DFT results

At the LAK with a full core hole on r2SCAN geometries level, an O atom (of a hydroxyl; neighbours In at 2.21 Å (which has 6 O), In at 2.22 Å (6 O), Ga at 2.23 Å (5 O); H at 0.965 Å; 0.96 Å from the defect) at interstitial H (charge +1; as a hydroxyl; nearest metals Ga at 2.6 Å, In at 2.7 Å, In at 2.7 Å, Ga at 3.0 Å and Zn at 3.4 Å) in amorphous InGaZnO4 (1 eV broadening, energy scale calibrated to ZnO's measured peak) (remark: such values missed their lab check; a learned potential made the glass; includes a lasting rearrangement of the glass) shows an O K-edge onset energy (σ = 0.25 Mb) of 533.06 eV, an O K-edge absorption centroid position in the 528–548 eV window of 539.46 eV, an E_peak (O K-edge XAS, peak 1 of 3) of 534.7 eV, an O K-edge NEXAFS peak energy (2nd peak out of 3) of 539.6 eV and an O K-edge absorption peak energy (3rd of 3 peaks) of 545.9 eV.